DFT results

AlN (P6₃mc, hexagonal), Be_i at the mixed-type threading dislocation (b = a+c), 1/3⟨11-23⟩(11̄00) slip system, dislocation line along [0001], lowest-energy core configuration found, 1 defect per 10.0 Å of dislocation length; r²SCAN; nearest-neighbor distance of Be at the dislocation core, charge state 0: 1.57 Å; Löwdin Q(Be), core site, charge state 0: 1.54 e; distance of the lowest-energy site from the dislocation core centre, charge state 0: 3.4 Å; excess Voronoi volume, in the undecorated dislocation core, of the lowest-energy site for defect charge 0: 9.5 %